DFT results

CsCuSc2S4 (space group P2/m), (20-3) surface; r2SCAN+rVV10; ionization potential (IP): 4.06 eV
gallium orthovanadate (GaVO₄) (space group #2), (011̄) surface plane; r2SCAN meta-GGA; ionization potential (IP): 7.40 eV